[PBEsol on HSE06 geometries] bixbyite diindium trioxide [Ia-3, no. 206], pair made of H at an interstitial site and Zn substituting for In, charge +1, spin 1/2, on the In site with 6 O at a mean 2.19 Å, about C1 symmetry, nucleus: In with 6 O at 2.14 to 2.21 Å, 2.16 Å from the atom with the most spin: indium-115 quadrupole coupling constant eQV_zz/h = -82.0 MHz, net unpaired spin inside the atomic Voronoi polyhedron = -0.007 electrons
[PBEsol on HSE06 geometries] indium gallium zinc oxide (InGaZnO4) [P2/m, no. 10], pair made of a vacant In site and Sn substituting for In, Ga and Zn ordered in rows, charge -1, spin 1/2, on the In site with 6 O at a mean 2.19 Å and the In site with 6 O at a mean 2.19 Å, about C1 symmetry, nucleus: In with 6 O at 2.13 to 2.22 Å, 5.06 Å from the atom with the most spin: indium-115 quadrupole coupling constant eQV_zz/h = 145 MHz, net unpaired spin inside the atomic Voronoi polyhedron = 0.000 electrons